{"compound": "CHCHCHC adsorbed on Ru(10-11)", "method": "rev-vdW-DF2", "shortest C-Ru distance (adsorbate C, surface Ru) [angstrom]": 2.05, "longest carbon-carbon bond length in the adsorbate [angstrom]": 1.46, "length of the longest C-H bond within the adsorbed species [angstrom]": 1.14}